DFT results

At the HSE06, as a correction to r2SCAN+rVV10 level, Li3PS4(101) in I-42m (remark: about 1.1 eV more on a face of like energy) shows an IP_HSE06 of 6.61 eV and an EA (HSE06, most stable surface) of 2.56 eV.

According to r2SCAN meta-GGA, the (112) surface of MnNi6Al in P4/mmm (remark: on (112), next to Mn and Ni) has an adsorption energy ΔE_ads of H2S dissociated into neighboring fragments, calculated with r2SCAN of -2.38 eV.

At the HSE06 hybrid DFT level, CsAuSe2 in P4/mbm shows a calculated bandgap of 1.76 eV.

At the r2SCAN meta-GGA level, GdNi2Sn(001) in Pmma shows a r2SCAN E_ads(H2, molecular) of -0.13 eV.

At the optB86b-vdW level, SnGe2Sb3 in C2/m shows a net spin moment of 0.00 Bohr magnetons per atom.

At the r2SCAN meta-GGA level, Ti8Si8C in Pm (NM calculation) shows a ΔE_f of -0.64 eV per atom.

At the r2SCAN (on a learned potential's structures, which DFT didn't relax again where its forces were small, with any size correction from that potential's own relaxations) level, Al2Ge2O7 in C2/c shows a migration energy E_m of Cu_i along the easiest route of 0.34 eV.

At the r2SCAN meta-GGA level, Sc3Ag4Al4(011) in Immm shows a work function φ of 3.72 eV.

According to HSE06 hybrid DFT, CdInSbTe in Pmn21 has a calculated direct band gap of 0.78 eV and a calculated E_g^SOC of 0.56 eV.

At the r2SCAN meta-GGA level, Sc3Hf2Si4 in P4_12_12 shows a mean atomic volume of 18.4 Å^3/atom.

According to r2SCAN+rVV10, AgSn3Te4 in P2/c has a compression modulus of 52 GPa.

At the r2SCAN+rVV10 level, Ca3PdN in Pm-3m shows a G-modulus of 34 GPa and an E of 86 GPa.

At the DFT (PBEsol) level, Ti2AsTe2 in R-3m shows a compression modulus of 49 GPa.

According to r2SCAN meta-GGA, ThSiO4 in I4_1/amd has a separation between the STH level and the top of the valence band of 1.63 eV, a STH binding energy of 0.42 eV and an O-site self-trapped hole (STH) level above the valence band edge of 1.63 eV.

At the HSE06 hybrid DFT level, LaPd3S4 in Pm-3n shows a calculated bandgap of 0.00 eV.

According to r2SCAN meta-GGA, Mn3WO6(11-20) in R-3 has a surface energy of 0.85 J/m2.

At the QSGW level, Ag2MgGeTe4 in I-4 shows an E_g^dir (QSGW) of 1.60 eV.

According to r2SCAN+rVV10, ordered CdTe0.875Se0.125 in F-43m has a net spin moment of 0.00 Bohr magnetons per atom.

According to a fit to the RPA's screening (on r2SCAN's bands), TlAgTe in Pnma has an inverse screening length of 1.21 Å⁻¹.

At the r2SCAN+rVV10 level, Ba4TiBi4 in P-43n shows a net spin moment of 0.00 Bohr magnetons per atom.

At the r2SCAN+U ΔSCF, scaled to measurement level, Sr3(BO3)2 in R-3c shows an est. first 4f-to-5d transition energy of Ce(III) in absorption of 3.43 eV.

At the r2SCAN meta-GGA level, a neutral Co vacancy in Mn5Co6Ge in Immm (Co-rich) shows an E_form of 1.85 eV.

At the r2SCAN meta-GGA level, Ca4Rh7Sb6 in Im-3m shows a mean atomic volume of 19.7 Å^3/atom.

According to r2SCAN+rVV10, the B interstitial (B(i)) in Nd3SbTe2 in Immm (remark: 4f moments left out) has a binding energy E_b of one inserted B atom of -2.20 eV, a partial atomic volume of a single added B atom of 6.9 Å^3 and a Δμ_tot of the cell upon incorporation of a single B atom of 0.00 μ_B.